| Formula | Space group | System | Theory | Remark | Result |
|---|---|---|---|---|---|
| ScMnGa | #129 | - | r²SCAN | doubtful | lowest zone-centre optic mode frequency (negative when imaginary) 112.8 cm^-1 |
| FeZn12 | #204 | - | PET-OMat-S (machine-learned potential) | - | lowest zone-centre optic mode frequency (negative when imaginary) 64.43 cm^-1 |
| Bi12HfO20 | I23 | - | MACE-MPA-0 (machine-learned potential) | - | lowest zone-centre optic mode frequency (negative when imaginary) 30.56 cm^-1 |
| LaAg3O4 | Pm-3n | - | GGA-PBEsol | - | lowest zone-centre optic mode frequency (negative when imaginary) 73.64 cm^-1 |
| KRuO3 | #11 | - | SevenNet-0 (machine-learned potential) | - | lowest zone-centre optic mode frequency (negative when imaginary) 50.31 cm^-1 |
| PbSnSb2O8 | #12 | - | MACE-MPA-0 (machine-learned potential) | - | lowest zone-centre optic mode frequency (negative when imaginary) 34.37 cm^-1 |
| Ga2Y3N5 | #12 | - | SevenNet-l3i5 (machine-learned potential) | - | lowest zone-centre optic mode frequency (negative when imaginary) -215.8 cm^-1 |
| Ag5FCl4 | #139 | - | PET-MAD-S 1.6+D3(BJ) (machine-learned potential) | - | lowest zone-centre optic mode frequency (negative when imaginary) -28.65 cm^-1 |
| SrCu2PbSb2 | #164 | - | GGA-PBEsol | - | lowest zone-centre optic mode frequency (negative when imaginary) 48.20 cm^-1 |
| C13H16Ru | #2 | 2 GPa | HSE06+D3(BJ) | - | lowest zone-centre optic mode frequency (negative when imaginary) 48.92 cm^-1 |
| Ba2AuNiSb2 | #187 | - | HSE12 | - | lowest zone-centre optic mode frequency (negative when imaginary) 44.26 cm^-1 |
| Rh5Ni3 | Cmmm | - | MACE-MPA-0 (machine-learned potential) | - | lowest zone-centre optic mode frequency (negative when imaginary) 85.58 cm^-1 |
| TlTaO4 | #13 | - | SevenNet-l3i5+D3(BJ) (machine-learned potential) | - | lowest zone-centre optic mode frequency (negative when imaginary) 78.35 cm^-1 |
| HfTa2Co3Zn6 | Cmm2 | - | GGA-PBEsol | - | lowest zone-centre optic mode frequency (negative when imaginary) 78.33 cm^-1 |
| Ga5Al3N6As2 | #8 | - | PET-OMat-S (machine-learned potential) | - | lowest zone-centre optic mode frequency (negative when imaginary) 76.43 cm^-1 |
| Ru2Ge | #189 | - | HSE | - | lowest zone-centre optic mode frequency (negative when imaginary) 65.28 cm^-1 |
| Nb2W4C3N3 | #156 | - | HSE | - | lowest zone-centre optic mode frequency (negative when imaginary) 79.06 cm^-1 |
| PdS (palladium(II) sulfide) | #194 | (0001) in-plane biaxial strain of +1% | MACE-MPA-0 (machine-learned potential) | - | lowest zone-centre optic mode frequency (negative when imaginary) 57.46 cm^-1 |
| In2PbMnCl6 | #148 | - | MACE-MPA-0 (machine-learned potential) | - | lowest zone-centre optic mode frequency (negative when imaginary) 39.65 cm^-1 |
| Ba2Au3Pb4As | #115 | - | GGA-PBEsol | - | lowest zone-centre optic mode frequency (negative when imaginary) 17.38 cm^-1 |
| La2Y4Li5Cu | #139 | - | SevenNet-l3i5 (machine-learned potential) | - | lowest zone-centre optic mode frequency (negative when imaginary) -38.44 cm^-1 |
| MnCo2Tl3 | P4/mmm | - | GGA-PBEsol | - | lowest zone-centre optic mode frequency (negative when imaginary) 51.20 cm^-1 |
| LiVRhTl | #216 | - | GGA-PBEsol | - | lowest zone-centre optic mode frequency (negative when imaginary) 166.4 cm^-1; birefringence n∥ − n⊥ relative to the optic axis 0.000 |
| LaCuO2 | #194 | - | SevenNet-0 (machine-learned potential) | - | lowest zone-centre optic mode frequency (negative when imaginary) 33.00 cm^-1 |